- La₃NPBi [P2₁/m], (0 1 0) slab, t_film = 4.3 Å: DFT (r2SCAN) mean nearest-neighbor separation 2.571 Å, height difference between the highest and lowest nuclei in the film 3.606 Å, smallest interatomic separation 2.155 Å
- FeCo₇Ni₂ [P3m1], Zn replacing Co (site 3 of 7), 14.3% Zn-doped: DFT (r2SCAN) near-Fermi-level density of states (DOS, window half-width ≈ 0.4 eV) 0.642 states/eV per atom, spin polarization near EF -57.22 %, maximum local spin moment 2.755 μB
- ordered LaTe₀.₇₅S₀.₂₅ [R3̄m], Y replacing La (next to 6 Te), 1 of 16 replaced: DFT (r2SCAN) substitutional energy 0.56 eV
- Ti₂Au₂C [R3̄m]: mBEEF near-Fermi-level density of states (DOS, window half-width ≈ 0.2 eV) 0.427 states/eV per atom
- Y₄Ir₇Ge₆ [Im3̄m]: BLYP near-Fermi-level density of states (DOS, window half-width ≈ 0.4 eV) 0.411 states/eV per atom
- Fe3Al2Ge [P63/mmc], (10-10) surface, 4.2 Å film: HSEsol net spin moment 1.33 μB/atom
- BaV₃O₈ [R3̄]: DFT (PBEsol) cell parameter a 5.006 Å, cell parameter along the c axis 21.58 Å
- Ca3BPO3 [P63/mmc], Ni substituting for B, 1 in 6: DFT (PBEsol) calculated gap between the highest occupied and lowest unoccupied levels 0.000 eV
- La2Pd4BiSb3 [P-4m2], Au substituting for Pd (site 2 of 3), 1 in 16: DFT (PBEsol) substitutional energy 0.67 eV
- Zr₃Co₂Zn [P4/mmm], neutral Co antisite on the Zr site (next to 8 Co and 6 Zr), periodic cell with 24 atoms: HISS spin polarization near EF 41.57 %, maximum local spin moment 2.497 μB
- ordered Hg₀.₅Zn₀.₅Te [P1], Cd replacing Zn (site 1 of 3), 1 of 6 replaced: DFT (r2SCAN) substitutional energy 0.01 eV
- MnBiS₂Br [C2/m], (1 0 0) slab, t_film = 18.7 Å: DFT (r2SCAN) (remark: not the ground state) maximum local spin moment 4.553 μB
- V₆Mo [R3̄], (112̄0) slab, t_film = 11.1 Å: DFT (r2SCAN) mean nearest-neighbor separation 2.483 Å, height difference between the highest and lowest nuclei in the film 9.982 Å, smallest interatomic separation 2.432 Å
- Ga₆Te₄SeS, neutral vacancy on the Te sublattice (site 4 of 4) in a sheet, supercell size: 60 atoms, reference: pure elements: DFT-LDA (remark: doubtful: it includes the strain energy of another functional's geometry) energy of formation 2.23 eV
- LaPd₄Sn₆, slab model of the (001) surface, thickness t ≈ 10 Å (ordered-cell indices): optB88-vdW (remark: doubtful) near-Fermi-level density of states (DOS, window half-width ≈ 0.2 eV) 0.408 states/eV per atom
- BiSbSeTe₂ [Cm], two-dimensional (2D) nanosheet, 1 monolayer: HISS calculated minimum direct band gap 1.413 eV, direction-averaged hole mass mh (harmonic mean) 0.291 mₑ